Computed values

Q: What does HSE12 give for a sheet of MgSnSi2O6 (two layers, parallel, Sn over Si)?
A: The calculated minimum vertical band gap is 3.996 eV.